MgB9N (R-3m), gap: HSE06, wavelength: 1310, height: 262 by an index that was given by hand (remark: with an index that was given by hand) → smallest centre-to-centre separation of a waveguide pair at λ = 1310 nm 1232 nm, n_max at 1310 nm 2.71
2H-stannic sulfide by MPB, on r2SCAN with the gap of HSE06 → smallest centre-to-centre separation of a waveguide pair at λ = 1310 nm 1206 nm
Cu2InAlSeS3 (P1) by MPB, on r2SCAN with the gap of HSE06 → smallest centre-to-centre separation of a waveguide pair at λ = 1310 nm 1311 nm
zinc carbodiimide (P4_2/mmc) by MPB, on r2SCAN with the gap of HSE06 → smallest centre-to-centre separation of a waveguide pair at λ = 1310 nm 3123 nm
Mg2Ga2Se2S3 (P-3m1) by MPB, on r2SCAN+rVV10 with the gap of HSE06 → smallest centre-to-centre separation of a waveguide pair at λ = 1310 nm 1482 nm
stannic selenide (I-42d) by MPB, on r2SCAN with the gap of HSE06 → smallest centre-to-centre separation of a waveguide pair at λ = 1310 nm 1170 nm
CuAlSeS (I2_12_12_1) by MPB, on r2SCAN with the gap of HSE06 → smallest centre-to-centre separation of a waveguide pair at λ = 1310 nm 1449 nm
silver cadmium indium sulfide AgCd2InS4 (Cm) by MPB, on r2SCAN with the gap of HSE06 → smallest centre-to-centre separation of a waveguide pair at λ = 1310 nm 1474 nm
magnesium gallium sulfide Mg2Ga2S5 (P-3m1) by MPB, on r2SCAN+rVV10 with the gap of HSE06 → smallest centre-to-centre separation of a waveguide pair at λ = 1310 nm 1559 nm
lithium beryllium arsenide LiBeAs (P4/nmm) by MPB, on r2SCAN with the gap of HSE06 → smallest centre-to-centre separation of a waveguide pair at λ = 1310 nm 1058 nm